Simulation summary

A nanosheet of Pb4SeTe3 was studied in r²SCAN (remark: doubtful: it includes the strain energy of another functional's geometry), where its energy of mixing from PbSe and PbTe as such sheets equals 14.20 meV/atom.